compound, space group, case, functional, remark, result
Σ7 (21-30)[0001] symmetric tilt grain boundary in hcp Os, -, -, PBEsol+SOC + Landauer transport, the same calculation in r2SCAN missed its lab check, resistance–area product (RA) 1.55 fΩ m²; mean electron reflection probability 63.2 %; Landauer G/A 0.4068 ×10¹⁵ S/m²
"In-Ga-Zn oxide (amorphous, 1:1:4 metal atomic ratio)", -, "O atom (bonded to 1 In and 3 Zn; 3.62 Å from the defect) at an O vacancy (charge 0; the missing O was bonded to 1 Ga and 3 Zn; nearest metals Zn at 1.5 Å, Ga at 1.6 Å, Zn at 2.2 Å, Zn at 2.6 Å and Zn at 2.8 Å)", HSE06 on r2SCAN geometries, such values missed their lab check; a learned potential made the glass; includes a lasting rearrangement of the glass, C_Q (e²qQ/h) of ¹⁷O -1.99 MHz
"In-Ga-Zn oxide (amorphous, 2:1:2 metal atomic ratio)", -, "Zn atom (neighbours O at 1.88, 1.93 and 1.94 Å; nearest metal In at 3.00 Å; 2.14 Å from the defect) at an O vacancy (charge +1; the missing O was bonded to 3 In and 1 Zn; nearest metals In at 2.0 Å, Zn at 2.1 Å, In at 2.2 Å, In at 2.6 Å and Zn at 3.6 Å)", LAK on r2SCAN geometries, not checked against measurements; a learned potential made the glass; the isotropic part lacks core polarization; this form is never the stable one in HSE06, a_iso(⁶⁷Zn) 6.4 MHz; smallest-magnitude principal value of the ⁶⁷Zn hyperfine tensor 2.5 MHz; ⁶⁷Zn hyperfine tensor eigenvalue of second-largest magnitude 4.6 MHz; zinc-67 principal hyperfine parameter A of largest magnitude 12.0 MHz
Cl-terminated Si(001)-(2×1) except at the reaction site, -, "reaction C2H2(g) → C2H2* (addition to dangling bonds; one C atom bonds to each site) at the two atoms of one dimer (bare Ge and bare Ge), surface cell area 2.36 nm²", ωB97M-V//r2SCAN+rVV10, not checked against measurements, "E_ads before reaction (negative = bound) -0.81 eV; reaction energy ΔE, separated reactants → product -2.23 eV"
6.25 cat% Al-doped polar orthorhombic HfO2 (Pca21) with charge-compensating vacancies on 1.56% of the oxygen sites and dopants sequentially filling neighboring cation layers perpendicular to the c axis, -, "cell and ions relaxed to zero stress, Hf30Al2O63 cell, single-domain state, 1 along the long axis, 3 along P measured from the fluorite phase", LDA, not checked against measurements, second-order elastic constant C11 384 GPa; second-order elastic constant C22 401 GPa; second-order elastic constant C33 404 GPa; second-order elastic constant C23 136 GPa; second-order elastic constant C13 120 GPa; second-order elastic constant C12 150 GPa
clean Ru(0001) surface, -, "Ti atom (in Cl2Ti; bonded to 2 Cl, and to 4 Ru of the surface) of the adsorbed product of the step TiCl3* → TiCl2* + Cl* (earlier: TiCl4 dissociates at its bond to Cl), adsorption density 0.99 nm⁻²", RPBE ΔSCF on r2SCAN+rVV10 geometries, not checked against measurements; the product may have lower forms; less sure for a transition metal in a compound, shift in Ti 2p3/2 core ionisation energy (binding energy plus adsorbate-free surface work function) relative to titanium attached to 4 Cl in TiCl4 gas -5.49 eV
protonolysis reaction MoF5(g) + HI(g) → MoF4I(g) + HF(g), -, -, CCSD(T)//ωB97X-D3(BJ), the same calculation in ωB97M-V missed its lab check on transition metals' reaction enthalpies, ΔH_rxn at 298 K -19.6 kJ mol⁻¹
monoclinic HfO2, -, "Co interstitial (Co_i), charge +3, spin 1, about Ci symmetry, nucleus: O with 1 Co at 1.84 Å and 3 Hf at 2.19 to 2.28 Å, 1.84 Å from the atom with the most spin, mean of 2 alike", r2SCAN on HSE06 geometries, -, ¹⁷O nuclear quadrupole coupling e²Qq/h -4.99 MHz; spin-up minus spin-down electron count in the atom's Voronoi cell 0.013 electrons
cubic Cu, Fm-3m, "W_Cu–P_Cu defect pair, supercell, N_sites = 108", RPBE on rescaled r2SCAN geometries, the same calculation in r2SCAN missed its lab check on indium's pairs in Cu and Ag, binding energy Eb in the most energetically favorable arrangement identified (positive values indicate attraction) 0.412 eV
O-vacancy defect near the interface of an amorphous ZrO2 film on amorphous SiO2, -, "in a-ZrO2 2.7 Å from interface 1, at a site bound to 3 Zr, Fermi energy at the a-ZrO2 valence-band edge, against the isolated O2 molecule", HISS, one site in one model; includes a wider rearrangement of the stack; not converged with the cell's size; not checked against measurements, defect formation energy in charge state +1 0.70 eV; defect formation energy in charge state 0 6.13 eV
Si–N bond cleavage in the silicon oxynitride cluster model Si(OSiH3)3-NHSiH3 by HF2⁻ in aqueous solution, -, "extra explicit waters: 3, etchant: 1 M, mechanism: associative", LC-ωPBE-D3(BJ)/SMD//B3LYP-D4, this method missed its lab check, G(product complex) − G(separated reactants) at 25 °C -9.1 kJ mol⁻¹
gas-phase reaction GaBr → Ga + Br, -, -, r2SCAN-D4//PBE0-D3(BJ), not checked against measurements, bond dissociation enthalpy at 298 K 408.5 kJ mol⁻¹
porous organosilicate glass (SiCOH) with a CH3:Si ratio of 2:3 (Si27C18O45H54 model), -, "reaction Si-O + H2O → Si-OH + H-O of one molecule with one Si-O bond, r(Si–O) = 1.63 Å, θ(Si–O–Si) = 160°, one bond selected for low E_product, attacked Si CN = 3 (O) + 1 (C), leaving O CN = 2 (Si)", transition-state theory on r2SCAN+rVV10, "not checked against measurements; the glass is a bond-switching model; may be several orders of magnitude too high; rough, as the saddle's unstable mode wasn't resolved; no tunnelling or back reaction", "lg k at 25 °C (rate constant k in s⁻¹, reactant molecule already beside the bond) -16.5; lg r at 25 °C (reaction frequency r per bond in s⁻¹, gas uptake equilibrated at 1 bar) -19.3"
P-doped amorphous SiO2 (PSG) with eight Si atoms for every P atom (simulation cell Si32P4O74), -, "reaction P-O + HCl → P-Cl + H-O of one molecule with one P-O bond, at one 1.58 Å bond picked for a low product, with the attacked P bonded to 4 O, and the leaving O to 1 P and 1 Si at an angle of 143° to the bond, with the molecule beside it, before it reacts", r2SCAN+rVV10, the glass is a bond-switching model, r(P_attacked–O_leaving) 1.56 Å; separation between the P under attack and the incoming molecule's Cl 3.63 Å; distance between the Cl of the molecule and the transferred H 1.36 Å; internuclear distance r from the migrating H to the leaving-group O 3.58 Å
O-vacancy defect near the interface of an amorphous Al2O3 film on amorphous InGa3Zn2O8, -, "4.9 Å into the amorphous InGa3Zn2O8 from interface 1, total charge +1, reaction: H in the O vacancy → the vacancy + H on a nearby anion", r2SCAN + harmonic transition-state theory, one path at one site in one model; only H's modes are counted; no tunnelling; not checked against measurements, "kf,H/kf,D at 125 °C 1.9; kf,H/kf,D at 400 °C 1.6; reverse-rate isotope ratio, H over D, at T = 125 °C 6.3; reverse-rate isotope ratio, H over D, at T = 400 °C 3.0"
"a free-standing (11-20) film of 6 cation layers cut from α (corundum, R-3c) Al2O3", -, "indexed on a 4.8 × 4.8 × 13.0 Å cell, bare", r2SCAN+rVV10, not checked against measurements, "layer-averaged cation Bader charge (cation layer 1 from the surface, mean of top and bottom) 2.50 e; layer-averaged cation Bader charge (cation layer 2 from the surface, mean of top and bottom) 2.52 e; layer-averaged cation Bader charge (cation layer 3 from the surface, mean of top and bottom) 2.52 e"